Computed values

[r2SCAN] 3C-SiC [F-43m] (remark: no self-trapped carrier was found): hole self-trapping energy = 0.00 eV
[r²SCAN+rVV10] C4S6 [P21/c] (remark: no self-trapped carrier was found): hole self-trapping energy = 0.00 eV